Simulation summary

Compound & Symmetry & System & Functional & Remark & Computed band gap [eV] \\
\hline
SnAgAu2 & P-6m2, No. 187 & ε_biax = +1.6% in the (0001) plane, all other strains zero & BLYP & - & 0.0 \\
GaIn3Se4 & I-42m, No. 121 & - & HSEsol & doubtful: the step to a band edge, which was taken from another method's bands, may not hold here & 0.0 \\